{"compound": "RbScGeCl6", "space_group": "P312", "method": "r2SCAN+rVV10", "remark": "doubtful", "directionally averaged hole effective mass (harmonic mean) [m_0]": 7.439}
{"compound": "AlGa3SbAs3", "space_group": "No. 6", "method": "rMS-RPBEl", "remark": "doubtful: the gap is so narrow that the bands may be inverted", "directionally averaged hole effective mass (harmonic mean) [m_0]": 0.084}
{"compound": "YScIn2N4", "space_group": "Pmm2", "method": "LAK", "remark": "doubtful", "directionally averaged hole effective mass (harmonic mean) [m_0]": 0.682}
{"compound": "Ba2AuO2Cl", "space_group": "No. 166", "method": "LDA", "remark": "doubtful", "directionally averaged hole effective mass (harmonic mean) [m_0]": 4.022}
{"compound": "KNa2SbO4", "space_group": "I-42m", "method": "r2SCAN+D3(BJ)", "directionally averaged hole effective mass (harmonic mean) [m_0]": 4.302}
{"compound": "Ga2GeTe", "space_group": "I-42d", "method": "GLLB-SC", "directionally averaged hole effective mass (harmonic mean) [m_0]": 0.085}
{"compound": "Sc2SbAsSe6", "space_group": "No. 6", "method": "WC", "directionally averaged hole effective mass (harmonic mean) [m_0]": 0.434, "ScAsSe3–ScSbSe3 mixing energy (P21/m endmembers as reference) [meV atom⁻¹]": 3.281}
{"compound": "InGa2Al2P5", "space_group": "No. 8", "method": "r2SCAN", "directionally averaged hole effective mass (harmonic mean) [m_0]": 0.435}
{"compound": "MgCdZn2S4", "space_group": "No. 121", "method": "PBEsol", "directionally averaged hole effective mass (harmonic mean) [m_0]": 0.453, "shear modulus (VRH average) [GPa]": 24.24, "Young's modulus (Voigt–Reuss–Hill average) [GPa]": 65.00, "C11 [GPa]": 85.14, "C12 [GPa]": 58.21}
{"compound": "Mg3Cd2HgS6", "space_group": "No. 156", "method": "PBEsol", "directionally averaged hole effective mass (harmonic mean) [m_0]": 0.426, "shear modulus (VRH average) [GPa]": 16.93, "Young's modulus (Voigt–Reuss–Hill average) [GPa]": 46.38, "C11 [GPa]": 83.96, "C12 [GPa]": 51.34}
{"compound": "InB3N4", "space_group": "No. 115", "method": "r2SCAN", "remark": "doubtful", "directionally averaged hole effective mass (harmonic mean) [m_0]": 0.734}
{"compound": "Sr3In2O5Se", "space_group": "No. 123", "method": "HSE12s", "remark": "doubtful", "directionally averaged hole effective mass (harmonic mean) [m_0]": 1.000}
{"compound": "Tl2GeSeTe", "space_group": "No. 11", "method": "PBEsol", "directionally averaged hole effective mass (harmonic mean) [m_0]": 0.298, "shear modulus (VRH average) [GPa]": 10.41, "Young's modulus (Voigt–Reuss–Hill average) [GPa]": 26.61, "ν (Hill average)": 0.278, "vL (polycrystal) [km s⁻¹]": 2.074}
{"compound": "ScTlS2", "space_group": "No. 166", "method": "PBEsol", "directionally averaged hole effective mass (harmonic mean) [m_0]": 0.290, "shear modulus (VRH average) [GPa]": 33.30, "Young's modulus (Voigt–Reuss–Hill average) [GPa]": 83.79, "C11 [GPa]": 102.4, "C12 [GPa]": 29.57}
{"compound": "KGaAsH", "space_group": "No. 156", "method": "PBEsol", "remark": "doubtful: two programs disagree under PBEsol", "directionally averaged hole effective mass (harmonic mean) [m_0]": 0.151}
{"compound": "B4N3P", "space_group": "Pm", "method": "TASK", "directionally averaged hole effective mass (harmonic mean) [m_0]": 0.272}
{"compound": "CaLa2ZrO6", "space_group": "R3", "method": "PBEsol", "remark": "doubtful", "directionally averaged hole effective mass (harmonic mean) [m_0]": 2.245}
{"compound": "ZnPb2I6", "space_group": "No. 12", "method": "mBJ", "directionally averaged hole effective mass (harmonic mean) [m_0]": 0.873}
{"compound": "Mg2Cd2ZnS5", "space_group": "No. 44", "method": "PBEsol", "directionally averaged hole effective mass (harmonic mean) [m_0]": 0.506, "shear modulus (VRH average) [GPa]": 19.91, "Young's modulus (Voigt–Reuss–Hill average) [GPa]": 54.02, "ν (Hill average)": 0.356, "vL (polycrystal) [km s⁻¹]": 4.939}
{"compound": "Ba3CaH4N4", "space_group": "No. 107", "method": "PBEsol+D3", "remark": "doubtful", "directionally averaged hole effective mass (harmonic mean) [m_0]": 0.810}
{"compound": "Sr2Hf3S8", "space_group": "C2/m", "method": "PBEsol", "remark": "doubtful", "directionally averaged hole effective mass (harmonic mean) [m_0]": 0.807}
{"compound": "NaCa2InBr6", "space_group": "R3", "method": "PBEsol", "directionally averaged hole effective mass (harmonic mean) [m_0]": 3.299, "shear modulus (VRH average) [GPa]": 7.21, "Young's modulus (Voigt–Reuss–Hill average) [GPa]": 19.55, "C11 [GPa]": 32.81, "C12 [GPa]": 20.10, "C13 [GPa]": 17.89}
{"compound": "RbGaPH", "space_group": "P3m1", "method": "PBEsol+D3(BJ)+SOC", "directionally averaged hole effective mass (harmonic mean) [m_0]": 0.804}
{"compound": "Sr2PI", "space_group": "No. 164", "method": "r2SCAN", "directionally averaged hole effective mass (harmonic mean) [m_0]": 1.172}
{"compound": "Ba5Se4Te", "space_group": "I4/m", "method": "PBEsol", "directionally averaged hole effective mass (harmonic mean) [m_0]": 0.448, "shear modulus (VRH average) [GPa]": 21.53, "Young's modulus (Voigt–Reuss–Hill average) [GPa]": 54.35, "C11 [GPa]": 80.78, "C12 [GPa]": 21.54}
{"compound": "In4S4TeSe", "space_group": "No. 44", "method": "r2SCAN+D3(BJ)", "remark": "doubtful", "directionally averaged hole effective mass (harmonic mean) [m_0]": 3.141}
{"compound": "Rb2As2Cl3F5", "space_group": "No. 1", "method": "PBEsol", "remark": "doubtful", "directionally averaged hole effective mass (harmonic mean) [m_0]": 5.956}
{"compound": "Ca4Po3Te", "space_group": "No. 221", "method": "PBEsol", "directionally averaged hole effective mass (harmonic mean) [m_0]": 0.233, "shear modulus (VRH average) [GPa]": 22.73, "Young's modulus (Voigt–Reuss–Hill average) [GPa]": 56.62, "highest zone-center phonon frequency of the computed cell [cm-1]": 162.6, "CaPo–CaTe mixing energy (Fm-3m endmembers as reference) [meV atom⁻¹]": 4.388, "ν (Hill average)": 0.245}
{"compound": "Ge3Si", "space_group": "P-4m2", "system": "at 4 GPa", "method": "PBEsol", "directionally averaged hole effective mass (harmonic mean) [m_0]": 0.113}
{"compound": "Zn2CdTe3", "space_group": "No. 36", "method": "PBEsol", "directionally averaged hole effective mass (harmonic mean) [m_0]": 0.204, "shear modulus (VRH average) [GPa]": 19.70, "Young's modulus (Voigt–Reuss–Hill average) [GPa]": 51.83, "ν (Hill average)": 0.316, "vL (polycrystal) [km s⁻¹]": 3.548}
{"compound": "CsAgAu2Se2", "space_group": "C2/m", "method": "HLE16", "directionally averaged hole effective mass (harmonic mean) [m_0]": 0.903}
{"compound": "Ba4PI5", "space_group": "No. 12", "method": "PBEsol", "remark": "doubtful", "directionally averaged hole effective mass (harmonic mean) [m_0]": 2.809}